DFT results

(101) surface of α-cristobalite SiO2 with 4.9 Q³ silanols/nm², band of the antisymmetric C-H stretch of CH3 bonded to N (the lower in wavenumber of 2 such; 2 modes per cell) at the reacting site after the step O-H* + SiMe2(NMe2)2 → O-SiMe2(NMe2)* + HNMe2, slab model with a cell area of 1.6 nm²
functional: r2SCAN+rVV10
remark: the product may have lower forms
mean length of the stretching bonds: 1.096 Å
Cartesian force constant between the bond's two atoms (along the bond): 29.0 eV/Å²